crystal & symmetry & case & method & remark & result \\
\hline
tetragonal Y$_{4}$Ti$_{4}$Sn$_{3}$Ge (yttrium titanium tin germanide) & I4mm & - & PET-OMat-S (machine-learned potential) & without LO-TO splitting & top zone-centre optical mode 230 1/cm \\
tetragonal MgZr$_{2}$Ge (magnesium zirconium germanide) & P4/mmm & - & PBEsol & - & θ$_{D}$ from the mean sound velocity 344.0 K \\
CrNi2Ag & P4/mmm & at 2.5 GPa & MACE-MPA-0 (machine-learned potential) & - & volume per atom 13 Å3/atom \\
tetragonal Mg-Y-Hf compound Mg$_{3}$Y$_{2}$Hf & P4/mmm & - & WC & - & lowest q = 0 optical phonon frequency ν$_{opt}$ (minus sign if imaginary) 78.55 1/cm \\
rhombohedral ordered ZnS$_{0.8}$Se$_{0.2}$ & R3m & - & HSE06 & - & theoretical smallest direct gap 2.744 eV \\
Ru2Al3 & P-3m1 & - & HSE06 & - & volume per atom 15 Å3/atom \\
monoclinic SrGa$_{4}$O$_{7}$ (strontium gallium oxide) & C2/c & uniaxial strain ε = +0.75% along [010] & HSE06 & - & theoretical smallest direct gap 4.355 eV \\
trigonal CaMg$_{2}$Te$_{3}$ (calcium magnesium telluride) & P-3m1 & - & HSE06 & - & theoretical band-gap energy 1.7 eV \\
In3AlN3As & Pm & - & HSE06 & - & average DOS within approximately ±0.2 eV of the Fermi level 0.068 states/eV per atom \\
trigonal Ba$_{3}$As$_{2}$ (barium arsenide) & P-3m1 & - & PBEsol & - & formation energy -1.1 eV/atom \\
cubic V-Cr-Ru compound V$_{3}$CrRu$_{4}$ & Im-3m & - & PBEsol+SOC & doubtful: the cell and its end members may not have kept one structure & formation energy referenced to the Pm-3m phases of VRu and CrRu -25.06 meV atom⁻¹ \\
trigonal Ba$_{3}$OS$_{2}$ & P-3m1 & - & HSE06 & - & lowest q = 0 optical phonon frequency ν$_{opt}$ (minus sign if imaginary) 51.68 1/cm \\